DFT results

crystal, space group, functional, K0 [GPa]
La5Cu4Al, "P4/mmm, no. 123", GGA-PBEsol, 58